{"formula": "triclinic ordered Hf0.5Zr0.5O2", "sg": "P-1", "case": "Zn_i center, atomically ordered alloy", "xc": "HSE", "nearest-neighbour distance dNN of Zn (neighbour: O), charge +2 [angstrom]": 1.92, "nearest-neighbour distance dNN of Zn (neighbour: O), charge 0 [angstrom]": 1.91}